InGaZnO4 quenched into the amorphous state at 3 K ps⁻¹, O atom (bonded to 1 In and 2 Ga at 1.86 to 2.12 Å), quenched structure 3, no defects by HSE06 on r2SCAN geometries (remark: such values missed their lab check; a learned potential made the glass) -> oxygen-17 quadrupolar coupling C_Q 5.16 MHz